1. (2×1) Si(001) with H termination everywhere else, band of the Si-H stretch of SiH2 bonded to two Si (the lower in wavenumber of 2 such; one mode per cell) at the reacting site before the step Cl* + H* → HCl(g) (with both atoms from the first of two neighbouring top atoms that aren't dimerised (SiH-Cl and SiH-H); each site atom also has an outer H), supercell cross-section 2.4 nm²: DFT-PBEsol (remark: not checked against measurements) infrared band strength per cell for out-of-plane polarisation 2.9 km/mol